Simulation summary

Q: What does LAK on r2SCAN geometries give for Ge_Sn-doped Zn2SnO4 (P4122) at 6.25% Sn-site occupancy, 7.7×10²⁰ cm⁻³ (neutral dopants in a periodic supercell, undoped r2SCAN lattice parameters, without SOC) (remark: not checked against measurements)?
A: The number of free carriers per dopant atom in the host bands is 0.00.

Q: What does r2SCAN on r2SCAN+rVV10 geometries give for a C atom (bonded to 3 H and N; one of 6 alike) of intact adsorbed Al(NMe2)3 on bare Rh(111) (coverage 1.01 per nm²)?
A: The Bader charge on C in the ground state is 0.29 e, the net Bader charge of the core-ionized carbon atom, core-hole charge included is -0.80 e and the screening electrons gained by the adsorbate with the core hole (Bader count, which overstates charge transfer) is 0.54.

Task: estimate the r2SCAN meta-GGA result for sodium substituting for zinc complexed with silicon substituting for zinc (NaZn–SiZn) in zincite (zinc oxide) (charge +1, C1 symmetry, local vibrational mode: the highest of 4, mainly a stretch of O-Si).
Answer: modal KE fraction (O neighbour, 1.63 Å from defect Si) 0.54, kinetic energy distribution (KED) fraction for the Si atom in the defect 0.42 and inclination to the c axis of the motion of the silicon atom in the defect 69 degrees

Q: What does HSE06 hybrid DFT give for V_O–N complex near the a-HfO2/a-InGaZn4O7 interface (2.7 Å into the a-InGaZn4O7 from interface 1) (remark: one site in one model; the defect moves or rebonds away from this site; its depth differs with its charge)?
A: The net spin moment, q = +3 is 0.00 μB, the nearest-neighbour distance of the N atom (N–O), q = +3 is 1.401 Å and the IAO charge on the nitrogen atom (q = +3) is -0.23 e.

Task: estimate the rev-vdW-DF2 result for Si2H6* dissociation to SiH3SiH2* and H* on the Co/Si-terminated CoSi(100) surface at a preadsorbed CO coverage of 3.4 nm⁻² (periodic surface cell of 1.17 square nanometres) (remark: this method missed its lab check on clean surfaces' barriers; it may split as it lands; no saddle was found on the path; the top lies below the separated reactants or products).
Answer: energy barrier of the proposed pathway from the adsorbed reactant -0.03 eV

Q: What does r2SCAN+rVV10 give for one Ar atom in a-GeSe (at rest in the lowest-energy site of one cell, centered 3.42 Å from the nearest atom of the pristine glass, shortest contact Ar–Se 3.55 Å) (remark: a learned potential made the glass)?
A: The Bader charge on Ar is -0.04 e, the maximum atomic displacement of the glass is 0.14 Å and the strain energy of the glass network is 0.01 eV.

Task: estimate the HSE06-D3(BJ)//r2SCAN+rVV10 result for the reaction OH* + N2H4 → NHNH2* + H2O (surface group's replacement) on rutile SnO2(110), hydroxylated with 4.7 terminal OH/nm² and 4.7 bridging OH/nm² (1.29 nm² simulation cell) (remark: not checked against measurements; sensitive to the slab's thickness).
Answer: E_ads before reaction (negative = bound) -0.69 eV, energy of the separated products relative to the separated reactants, at the best site found -0.12 eV and reaction energy ΔE, separated reactants → adsorbed products (before desorption) -0.26 eV

Q: What does r2SCAN meta-GGA give for an added Ta atom in a-Si2N2O (net charge +2, mean of per-cell minimum-energy sites) (remark: this method missed its lab check; a learned potential made the glass; the guest binds to a flaw of the glass in some cells)?
A: The dNN of Ta is 1.93 Å.

Task: estimate the HSE06 ΔSCF on r2SCAN+rVV10 geometries result for a surface Si atom (bonded to 4 O, and to Cl of the adsorbate; 1.4 Å below the adsorbate-free surface's top heavy atom) beside intact adsorbed HfCp2Cl2 on dried a-SiO2 with strained, exposed Si atoms and 1.4 free OH groups per nm² (surface coverage 0.69 nm⁻²) (remark: its lab check passed, but had no case like this; one small patch, and a learned potential made the glass; the surface is metastable, as it has a lower form).
Answer: Si 2p3/2 binding energy (referenced to the vacuum level of the adsorbate-free surface, calibrated to one measured line) 109.63 eV and XPS chemical shift of Si 2p3/2 from the substrate component 0.78 eV

Task: estimate the TASK result for an O vacancy in the near-interface region of amorphous SiO2 on a single MoS2 layer (z = 5.5 Å into a-SiO2 (z = 0 at interface 2), bonding neighbors: 2 Si) (remark: one site in one model; shallow levels aren't counted).
Answer: charge state stable throughout the bandgap of single-layer MoS2 0.00 e

Task: estimate the DFT (PBEsol) result for the (320) face of WSi2 (tungsten disilicide) (C11b-type, unreconstructed (110)-vicinal surface) (remark: not checked against measurements).
Answer: surface energy per unit area 2.70 J m⁻²

Q: What does r2SCAN+rVV10 give for the band of the bend of NH bonded to Al and Hf (mixed with the antisymmetric Hf-N stretch of NH2 bonded to Hf; the lower in wavenumber of 2 such; one mode per cell) at the reacting site after the step N-H* + N-Hf(NH2)3* → (N)2Hf(NH2)2* + NH3 (earlier: HfCl4 binds at N-H and loses Cl as HCl, then NH3 replaces the grafted group's Cl with NH2, releasing HCl (three times)) on AlN(10-10) surface with each top-layer Al capped by one NH2 and each top-layer N by one H (slab model with a cell area of 0.9 nm²) (remark: not checked against measurements; the product may have lower forms)?
A: The integrated IR absorption intensity per cell, polarised along the surface normal is 0.3 km/mol.

Task: estimate the HSE06 + one-dimensional multiphonon theory result for technetium substituting for silicon (TcSi) in β-silicon nitride (net magnetization 1 μB (q = -2), 0 μB (q = -3), metastable geometry for q = -3) (remark: one charge is never the lowest (negative U); a lower electronic state was found; the repulsion is overstated; such values missed their lab check badly, and real capture can be far faster).
Answer: direct multiphonon electron capture cross-section at 300 K, charge state -2 3.6e-22 cm², direct multiphonon electron capture cross-section at 450 K, charge state -2 1e-20 cm², electron trapping coefficient at 300 K via direct multiphonon emission, trap charge state -2 prior to capture 4.9e-15 cm³/s and Eσ for electron capture near 300 K, initial charge state q = -2 0.24 eV

Task: estimate the harmonic transition-state theory on RPBE//rev-vdW-DF2 result for the step Al(CH3)3Cl* → Al(CH3)2Cl* + CH3* on the (001) surface of η2-CuAl (b < c < a) with Al/Cu termination (remark: further bonds break past the saddle).
Answer: 200 °C forward rate constant, log10(k/s⁻¹) 7.6, 300 °C forward rate constant, log10(k/s⁻¹) 8.3, 400 °C forward rate constant, log10(k/s⁻¹) 8.8 and log10 of the reverse rate constant in s⁻¹ at 300 °C, per site at unit coverages 2.8

Q: What does r2SCAN+rVV10 give for antipolar orthorhombic (Pbca) HfO2 with Sc on 6.25% of the cation sites and H on 3.12% of the anion sites (stress-free, one quasi-random Hf30Sc2O62H2 cell)?
A: The volume/cation is 32.83 Å³.

Q: What does r2SCAN meta-GGA give for BAs (F-43m) with a substitutional carbon concentration of 1.1×10²¹ cm⁻³ (3.12% of the arsenic sublattice) (periodic arrangement of neutral dopant atoms, cell size and shape as in the undoped r2SCAN bulk) (remark: not checked against measurements)?
A: The mean linear eigenstrain of the cell is -0.631 %, the Δa/a per unit doping concentration is -5.53 Å³ and the computed strain-only band gap change ΔEg on doping is -0.020 eV.

Q: What does rev-vdW-DF2 give for SiCl4(ads) → SiCl3(ads) + Cl(ads) on Si-terminated IrSi(011), axes b < a < c, at an Si precoverage of 7.6 nm⁻² (periodic surface cell of 1.57 square nanometres) (remark: the saddle is mainly another motion than the bond's breaking)?
A: The dTS(Si-Cl), breaking bond is 2.21 Å, the magnitude of the imaginary frequency at the transition state in the rigid-slab approximation is 34 cm^-1, the q_ads(TS), net Bader charge is -0.46 e and the ZPE correction to the forward barrier is -0.03 eV.

Q: What does HSE06 hybrid DFT give for an interstitial H atom near the interface of a SiO2 layer on Ge(001) (Δz = 7.2 Å into Ge from interface 2, 2 Ge bonded in the +1 state, 1 Ge in the -1 state) (remark: one site in one model)?
A: The net spin moment, q = -1 is 0.00 μB, the nearest-neighbour distance of the H atom (H–Ge), q = -1 is 1.658 Å and the IAO charge on the hydrogen atom (q = -1) is -0.17 e.

Q: What does r2SCAN + transition-state theory give for H_i in a-In-Ti-O (In:Ti = 5:1) (sample #2, 155 atoms) (remark: a learned potential made the glass; not checked against measurements)?
A: The proton/deuteron diffusivity ratio (100 °C) is 1.3, the proton/deuteron diffusivity ratio (200 °C) is 1.4, the proton/deuteron diffusivity ratio (300 °C) is 1.4 and the proton/deuteron diffusivity ratio (400 °C) is 1.4.

Q: What does DFT (PBEsol) give for Cl at a vacancy of Al near Al on Li's site in cubic Al3Li (Pm-3m, cubic) (remark: not checked against measurements; may not be converged with the cell's size)?
A: The formation energy relative to that of off-center Cl on Li's site is -0.81 eV.

Task: estimate the LAK on r2SCAN geometries result for an O atom (bonded to 3 Ga; 2.68 Å from the defect) at interstitial H (charge +1; as a hydroxyl; nearest metals Ga at 2.4 Å, Zn at 2.5 Å, Zn at 2.5 Å, Ga at 2.6 Å and Ga at 2.8 Å) in amorphous gallium-zinc oxide (5:1 Ga:Zn) (remark: such values missed their lab check; a learned potential made the glass).
Answer: ¹⁷O quadrupolar coupling constant C_Q 5.33 MHz

Q: What does r2SCAN+rVV10 give for tetragonal Hf0.5Zr0.5O2:Zn,W (P42/nmc, 6.25% Zn and 6.25% W relative to all cations) (fully relaxed Hf14Zr14Zn2W2O64 supercell, one special quasi-random structure)?
A: The volume/cation is 33.45 Å³.

Task: estimate the r2SCAN meta-GGA result for an added W atom in a-Cu50Zr50 (starting positions at the largest voids, after relaxation, mean over sites) (remark: a learned potential made the glass).
Answer: magnetic moment of W at its equilibrium site 0 μB and equilibrium distance between W and the closest atom 2.56 Å

Q: What does rev-vdW-DF2 on r2SCAN+rVV10 geometries give for the reaction Si-C + H2S → Si-SH + H-C of one molecule with one Si-C bond in CH2-bridged OSG (SiCOH) with CH2 at 25% of the bridging sites (modeled as Si32C16O48H32) (scissile bond of 1.9 Å chosen to give a low-energy product, attacked Si center bearing 1 O and 3 C, departing C bearing 2 H and 2 Si, angled 108°, 109° and 117° from that bond) (remark: the same calculation in r2SCAN+rVV10 missed its lab check on reaction energies; the glass is a bond-switching model)?
A: The ΔE_rxn (vs. free molecule + empty glass, negative = favourable) is -0.62 eV.

Task: estimate the rev-vdW-DF2 result for CH3N(CH3)CH2CH(O)N(CH3)CH3(ads) → CH3N(CH3)CH(O)CHN(CH3)CH3(ads) + H(ads) on the Co(0001) surface.
Answer: dTS(C-H), breaking bond 1.50 Å, magnitude of the imaginary frequency at the transition state in the rigid-slab approximation 985 cm^-1, q_ads(TS), net Bader charge -0.70 e and ZPE correction to the forward barrier -0.15 eV

Task: estimate the rev-vdW-DF2 result for dissociation of adsorbed Al(C2H5)(CH3O) into adsorbed Al(C2H5) and CH3O on the Al-terminated (110) surface of D0₂₃ ZrAl3 (remark: this method puts whole depositions too far uphill).
Answer: surface reaction energy ΔE, each adsorbate in its own cell 0.12 eV

Q: What does r2SCAN meta-GGA give for palladium substituting for zirconium (PdZr) in monoclinic zirconia (P2_1/c, monoclinic) (net magnetization 1 μB (q = -1), 0 μB (q = -2), metastable geometry for q = -2) (remark: a lower electronic state was found; such barriers missed their lab check, and real ones can be far lower)?
A: The classical e⁻ capture barrier (CCD curve crossing, q_initial = -1) is 0.11 eV and the Marcus barrier height for electron trapping at the defect with charge -1 is 0.08 eV.

Task: estimate the harmonic transition-state theory on optB88-vdW//rev-vdW-DF2 result for the reaction ScCp2Cl* + H* → ScCpCl* + CpH* on Al/Sc-terminated Al3Sc(111) precovered with 10.3 H per nm² (periodic surface cell of 2.03 square nanometres) (remark: the same calculation in rev-vdW-DF2 missed its lab check on clean surfaces' barriers; only an estimate, as no saddle converged; may be too fast, as any rise to the separated fragments isn't counted).
Answer: base-10 logarithm of the per-site forward rate constant in s⁻¹ at 200 °C and unit coverages -3.5, base-10 logarithm of the per-site forward rate constant in s⁻¹ at 300 °C and unit coverages -0.7 and base-10 logarithm of the per-site forward rate constant in s⁻¹ at 400 °C and unit coverages 1.3

Q: What does PBEsol ΔSCF on r2SCAN+rVV10 geometries give for an F atom (bonded to 2 Hf of the surface) of reacted NF3 (split into F2N (on N) and F (on Hf)) on aminated monoclinic HfO2(001) slab with 3.8 NH2 and 3.8 OH per nm², both in bridge sites (surface coverage 0.95 nm⁻²) (remark: not checked against measurements; the surface is metastable, as it has a lower form; other products may be lower)?
A: The F 1s binding energy minus that of F bonded to N in gaseous NF3 is -5.55 eV.

Q: What does HSE06 hybrid DFT give for defect complex V_O + 2 F near the heterointerface of an amorphous ZrO2 film on amorphous Al2O3 (0.1 Å into the a-Al2O3 from interface 1) (remark: one site in one model; the defect moves or rebonds away from this site; a lower structure may be missing; its depth differs with its charge; not checked against measurements)?
A: The energy required to remove 2 F as free atoms, with EF at the mid-gap of amorphous ZrO2 is 7.33 eV.

Q: What does rev-vdW-DF2 give for Ti(N(CH3)2)2Cl2 adsorbed on Si-terminated C54-TiSi2(111) precovered with 3.7 N(CH3)2 per nm² (periodic surface cell of 1.36 square nanometres) (remark: this method missed its lab check on clean surfaces; it binds differently on the clean surface)?
A: The ΔE_ads relative to the clean surface (positive = weaker adsorption) is 1.26 eV.

Task: estimate the HISS result for an H-containing As vacancy near the interface of Al2O3 on an Ga-terminated GaAs(001) surface (distance into GaAs from interface 1: 1.7 Å (upper cation-terminated (001) face of GaAs, Al2O3 overlayer)) (remark: one site in one model; one charge is only metastable; the passivant doesn't stay bonded at the defect; includes a wider rearrangement of the stack; its depth differs with its charge; the same calculation in HSE06 missed its lab check).
Answer: thermodynamic charge transition level ε(+4/+2) referenced to the GaAs valence band maximum -0.41 eV, thermodynamic charge transition level ε(+3/+2) referenced to the GaAs valence band maximum -1.33 eV and thermodynamic charge transition level ε(0/-2) referenced to the GaAs valence band maximum 1.77 eV